gaseous BMe3(AsH3) (name: (arsine)trimethylboron) was studied in binary-encounter-Bethe (BEB) theory on G0W0 levels//ωB97X-D3(BJ) (remark: not checked against measurements), where its total ionisation cross section σ_ion for 100 eV electrons equals 16.5 Å², its total ionisation cross section σ_ion for 200 eV electrons equals 12.6 Å², its total ionisation cross section σ_ion for 500 eV electrons equals 7.15 Å² and its total ionisation cross section σ_ion for 1000 eV electrons equals 4.28 Å².
Within binary-encounter-Bethe (BEB) theory on G0W0 levels//ωB97X-D3(BJ), gaseous VO2(OH) (name: hydroxodioxovanadium) (remark: not checked against measurements) is found to have a total ionisation cross section σ_ion for 100 eV electrons of 8.59 Å², a total ionisation cross section σ_ion for 200 eV electrons of 7.51 Å², a total ionisation cross section σ_ion for 500 eV electrons of 4.78 Å² and a total ionisation cross section σ_ion for 1000 eV electrons of 3.00 Å².
gaseous C2H3Cl (name: chloroethylene) was studied in binary-encounter-Bethe (BEB) theory on G0W0 levels//ωB97X-D3(BJ) (remark: not checked against measurements), where its total ionisation cross section σ_ion for 100 eV electrons equals 8.17 Å², its total ionisation cross section σ_ion for 200 eV electrons equals 6.37 Å², its total ionisation cross section σ_ion for 500 eV electrons equals 3.68 Å² and its total ionisation cross section σ_ion for 1000 eV electrons equals 2.21 Å².
gaseous Ti(NCO)(OMe)3 (name: (isocyanato)trimethoxotitanium) was studied in binary-encounter-Bethe (BEB) theory on G0W0 levels//ωB97X-D3(BJ) (remark: not checked against measurements), where its total ionisation cross section σ_ion for 100 eV electrons equals 22.5 Å², its total ionisation cross section σ_ion for 200 eV electrons equals 18.8 Å², its total ionisation cross section σ_ion for 500 eV electrons equals 11.5 Å² and its total ionisation cross section σ_ion for 1000 eV electrons equals 7.07 Å².
gaseous Ta(iPr)F4 (name: tetrafluoro(isopropyl)tantalum) was studied in binary-encounter-Bethe (BEB) theory on G0W0 levels//ωB97X-D3(BJ) (remark: not checked against measurements), where its total ionisation cross section σ_ion for 100 eV electrons equals 16.7 Å², its total ionisation cross section σ_ion for 200 eV electrons equals 14.4 Å², its total ionisation cross section σ_ion for 500 eV electrons equals 9.06 Å² and its total ionisation cross section σ_ion for 1000 eV electrons equals 5.65 Å².
Within binary-encounter-Bethe (BEB) theory on G0W0 levels//ωB97X-D3(BJ), gaseous RhH2F (name: fluorodihydridorhodium) (remark: not checked against measurements; a species has a lower, rearranged form) is found to have a total ionisation cross section σ_ion for 100 eV electrons of 8.31 Å², a total ionisation cross section σ_ion for 200 eV electrons of 7.04 Å², a total ionisation cross section σ_ion for 500 eV electrons of 4.40 Å² and a total ionisation cross section σ_ion for 1000 eV electrons of 2.73 Å².
gaseous GeCl(OH) (name: chloro(hydroxo)germanium) was studied in binary-encounter-Bethe (BEB) theory on G0W0 levels//ωB97X-D3(BJ) (remark: not checked against measurements), where its total ionisation cross section σ_ion for 100 eV electrons equals 8.46 Å², its total ionisation cross section σ_ion for 200 eV electrons equals 6.61 Å², its total ionisation cross section σ_ion for 500 eV electrons equals 3.83 Å² and its total ionisation cross section σ_ion for 1000 eV electrons equals 2.31 Å².
gaseous OsOF3 (name: trifluorooxoosmium) was studied in binary-encounter-Bethe (BEB) theory on G0W0 levels//ωB97X-D3(BJ) (remark: not checked against measurements), where its total ionisation cross section σ_ion for 100 eV electrons equals 9.56 Å², its total ionisation cross section σ_ion for 200 eV electrons equals 8.64 Å², its total ionisation cross section σ_ion for 500 eV electrons equals 5.65 Å² and its total ionisation cross section σ_ion for 1000 eV electrons equals 3.58 Å².